First-principles data

[r²SCAN+rVV10] Rb2Pb3O7 (rubidium lead oxide) in C2: density = 7.92 g/cm^3, atomisation energy per atom = 3.83 eV per atom
[r2SCAN] FeSrLiNaN2 in P-4n2: density = 3.31 g/cm^3, atomisation energy per atom = 3.45 eV per atom, DOS at the Fermi level = 0.507 per eV per atom
[PBE] LiNiGe2 (lithium nickel germanide) in Cmcm: density = 5.80 g/cm^3, energy above the convex hull of competing phases = -8 meV atom⁻¹, atomisation energy per atom = 3.76 eV per atom, DOS at the Fermi level = 0.31 per eV per atom
[r2SCAN] Li2PbO2 (lithium lead oxide) in P21/m: density = 6.11 g/cm^3, energy above the convex hull of competing phases = 33 meV atom⁻¹, atomisation energy per atom = 3.99 eV per atom